According to GGA-PBEsol, a neutral phosphorus self-interstitial (P_i) in RbVP2S7 (C2) (simulation box of 33 atoms) has a computed energy gap between occupied and unoccupied states of 0.062 eV. According to HSE, the (010) face of barium metavanadate (C2/m) (3.7-Å-thick slab) has an E_vac − E_VBM of 8.03 eV. According to GGA-PBEsol, ZrSnGe2Si4O16 (Cm) has a hole conductivity effective mass (directional harmonic mean) of 1.505 m_0 and a SnGeSi2O8–ZrGeSi2O8 mixing energy (Pm endmembers as reference) of 3.839 meV per atom. According to GGA-PBEsol, Mg2SeTe (R-3m) has a Debye temperature derived from elastic moduli of 331.0 K.